First-principles data

When rhombohedral Hf4KCs3Te8 in R3m is calculated with PET-OMat-S (machine-learned potential), the bulk modulus B0 is 31 GPa. We ran DD-r2SCANH on a neutral Mg vacancy in BaMgSiS4 in P21/m (28-atom cell) and found that its calculated widest gap in the density of states around EF is 4.099 eV and its calculated electronic gap between occupied and empty levels is 4.099 eV.